Computed values

Task: estimate the r²SCAN result for N on O's site in amorphous Ga-Zn oxide (Ga:Zn = 1:1) (at an O site originally bonded to Ga at 1.85 Å, Ga at 1.89 Å, Zn at 1.97 Å) (remark: a learned potential made the glass; not checked against measurements, and a related check on crystals missed; one site in one model; includes a lasting rearrangement of the glass).
Answer: reaction energy for filling the oxygen vacancy with ½N2 (charge state 0 → -1, Fermi level at the CBM, negative if favorable) -0.83 eV and reaction energy for filling the oxygen vacancy with ½N2 (charge state +2 → -1, Fermi level at the CBM, negative if favorable) -0.72 eV

Q: What does r2SCAN-D4//ωB97X-D3(BJ) give for the gas-phase ligand exchange Ti(N(CH3)2)2Cl2 + BH3 → TiH(N(CH3)2)2Cl + BH2Cl (remark: not checked against measurements)?
A: The enthalpy change of the reaction at 298 K is 98.8 kJ mol⁻¹.

Task: estimate the ωB97X-D3(BJ) result for the protolytic cleavage of a ligand from InF3 by CH3C(O)OH yielding In(CH3C(O)O)F2 and HF in the gas phase.
Answer: molar reaction entropy Δ_rS at T = 298 K and p = 1 bar -25.6 J/(mol K) and change in zero-point energy on reaction -6.7 kJ mol⁻¹

Task: estimate the RPBE result for a single Ag adatom at a close-packed step of Ni(100) (remark: the same calculation in r2SCAN+rVV10 missed its lab check on barriers).
Answer: E_a for hopping on the upper terrace 0.315 eV, step-edge diffusion barrier (hopping along the step's foot) 0.162 eV, hopping barrier for interlayer transport down the step, measured from the upper-edge site 0.482 eV, additional step-edge barrier for hopping down, taken as descent saddle energy minus terrace saddle energy 0.155 eV, activation energy for step descent via the exchange mechanism, starting at the upper edge 1.049 eV and step-edge (Ehrlich–Schwoebel) barrier for interlayer exchange, descent saddle minus terrace saddle 0.723 eV

Q: What does r2SCAN+rVV10 give for GaN, layered hexagonal, buckling suppressed by constraint, Lu dopant on 33.3% of cation sites (in-plane lattice fixed to that of wurtzite (0001) at +2% biaxial strain, one Ga32Lu16N48 special quasirandom structure) (remark: not checked against measurements)?
A: The unit-cell parameter a is 3.425 Å and the lattice constant c is 4.837 Å.

Task: estimate the r²SCAN result for an O atom (bonded to 3 In and 1 Ga at 2.13 to 2.26 Å) in In-Ga-Zn oxide (amorphous, 3:2:1 metal atomic ratio) (undefected host, quenched structure no. 3) (remark: such values missed their lab check; a learned potential made the glass).
Answer: ¹⁷O quadrupole coupling constant (C_Q) 2.53 MHz and asymmetry parameter η of the electric field gradient tensor 0.84

Q: What does r²SCAN give for an O atom (bonded to 2 In and 1 Ga at 1.86 to 2.17 Å) in In-Ga-Zn oxide (amorphous, 4:1:1 metal atomic ratio) (undefected host, quenched structure no. 7) (remark: such values missed their lab check; a learned potential made the glass)?
A: The ¹⁷O quadrupole coupling constant (C_Q) is 5.73 MHz and the asymmetry parameter η of the electric field gradient tensor is 0.20.

Q: What does HSE give for a Ge–S defect pair (Ge_Al–S_N) in w-aluminum nitride (charge -1, spin 1/2, about Cs symmetry, nucleus: S with 3 Al at 2.18 to 2.20 Å and 1 Ge at 2.52 Å, part of the defect, 2.52 Å from the atom with the most spin) (remark: the isotropic part lacks core polarization)?
A: The isotropic component of the sulfur-33 hyperfine interaction is 88.8 MHz and the ³³S anisotropic hf interaction constant b (A_parallel = a_iso + 2b) is 5.76 MHz.

Q: What does HSE06-D3(BJ)//r2SCAN+rVV10 give for the reaction GaCl3(g) → GaCl2* + Cl* (dissociative adsorption; GaCl2 goes to the As atom and Cl to the In atom) at a threefold atom at the trench's edge and the dimer atom that it bears (bare In and bare As) on clean InAs(001) with the β2(2×4) reconstruction (cell cross-section 2.96 nm² parallel to the surface) (remark: not checked against measurements)?
A: The adsorption energy before reaction (negative if bound) is -1.93 eV and the energy change on going from the separated reactants to the product is -1.31 eV.

Task: estimate the DFT-LDA result for perovskite-phase LaLuO3 (P21/c film in (111) orientation, strained +2% along both in-plane directions, a ≤ b ≤ c in the pseudocubic basis) (remark: the same calculation in r2SCAN+rVV10 missed its lab check; r2SCAN+rVV10 missed a lab check of how strain shifts anatase's soft mode).
Answer: soft-mode frequency along the a axis 132 cm^-1, polar soft-mode frequency ω_SM along b 132 cm^-1, soft-mode frequency ω_s in the c direction 89 cm^-1, relative contribution of the soft mode to the lattice dielectric constant along a 0.19, fraction of the b-axis ionic permittivity due to the soft mode 0.19 and soft-mode fraction of the ionic dielectric tensor component ε_ion,cc 0.37

Task: estimate the HSE result for an Al–vacancy defect pair (Al_C–v_C) in C (carbon) [Fd-3m] (charge -2, spin 1/2, about C2h symmetry, nucleus: C with 3 C at 1.50 to 1.52 Å and 1 Al at 2.02 Å, with the most spin, mean of 4 alike).
Answer: ¹³C hyperfine tensor eigenvalue with the smallest absolute value 58.8 MHz, middle principal component of the carbon-13 HFC tensor (ordered by magnitude) 59.4 MHz, ¹³C hyperfine tensor eigenvalue with the largest absolute value 122 MHz and core-polarization contribution to the ¹³C isotropic hyperfine coupling constant -23.4 MHz

Task: estimate the PW6B95-D3(BJ) on a saddle from the learned potential OrbMol-v2 result for the insertion Ti(CH3)Cl3(g) + SiCl2(g) → Ti(SiCl3)(CH3)Cl2(g) (remark: not checked against measurements; DFT didn't confirm this saddle).
Answer: electronic energy of the singlet transition state relative to the separated reactants -24.1 kJ mol⁻¹

Q: What does r2SCAN+rVV10 give for the reaction Zr* + 4 F* + HCl(g) → Zr vacancy + ZrF3Cl(g) + HF(g) at a top Zr atom (originally bonded to 6 F; already out on the surface, 6.4 Å from its lattice site) on surface-fluorinated monoclinic ZrO2(-111) (F coverage: 18.0 atoms/nm²) (after surface restructuring, in a cell of 1.33 nm²) (remark: this method missed its lab check on which materials etch; the surface has many rebuilt forms, and lower ones may exist; the surface is metastable, as it has a lower form)?
A: The energy change of the overall reaction per etched atom is 2.72 eV.

Q: What does harmonic transition-state theory on r2SCAN+rVV10//rev-vdW-DF2 give for the reaction AlF2I* → AlF2* + I* on Al-terminated NiAl(100) (remark: the same calculation in rev-vdW-DF2 missed its lab check on barriers)?
A: The log₁₀ of the forward rate constant k_f (s⁻¹) at 200 °C is 11.4, the log₁₀ of the forward rate constant k_f (s⁻¹) at 300 °C is 11.6, the log₁₀ of the forward rate constant k_f (s⁻¹) at 400 °C is 11.8, the log10(k_rev/s⁻¹) at 300 °C, per site at unit coverages is 10.1 and the log10 of the reactive sticking coefficient at 300 °C is 0.0.

Q: What does HSE06 on r2SCAN+rVV10 geometries give for monolayer AlInS3 in the α-In2Se3 structure with atomic sequence S–Al–S–In–S from bottom to top (polar initial geometry, 4-coordinated metal lower and 6-coordinated metal upper, then relaxed) (remark: not checked against measurements; another form is lower than the polar one)?
A: The valence-band maximum (VBM) at Γ vs. vacuum above the slab is -7.538 eV and the conduction band edge at M with respect to the vacuum level above the slab is -5.024 eV.

Q: What does r2SCAN ΔSCF on r2SCAN+rVV10 geometries give for an F atom (bonded to Ti of the surface) of reacted CF2 (split into CF (on Si and Ti) and F (on Ti)) on pristine C54 TiSi2(001) (coverage 0.64 × 10¹⁴ cm⁻²) (remark: not checked against measurements; the thin slab distorts; the surface is metastable, as it has a lower form; other products may be lower)?
A: The F 1s binding energy shift relative to F bonded to C in gas-phase CF2 (work function of the adsorbate-free surface added) is -7.95 eV, the F 1s BE shift, initial-state part (adsorbate-free surface WF added, reference: F bonded to C in gas-phase CF2) is -3.87 eV and the F 1s BE shift due to final-state effects, referenced to F bound to C in CF2 vapor (WF of the adsorbate-free surface added to the BE) is -4.08 eV.